formula & symmetry & theory & remark & ΔE_mix vs. C2/m HgBi2F8 and C2/m HgSb2F8 [meV/atom] \\
\hline
HgBiSbF8 & Cm & r2SCAN & doubtful: the cell and its end members may not have kept one structure & 8.440 \\